Task: estimate the MACE-MPA-0 (machine-learned potential) result for a Nb-for-Ti substitution (NbTi) in tetragonal ordered Zr₀.₅Ti₀.₅Fe [P4/mmm] (1 of 8 replaced).
Answer: ΔE_sub 0.53 eV

Task: estimate the HSE06 result for a Sc-for-Mg substitution (ScMg) in triclinic MgMo₃S₄ [P1̄] (1 of 4 replaced) (remark: doubtful: it includes the strain energy of another functional's geometry).
Answer: ΔE_sub -0.48 eV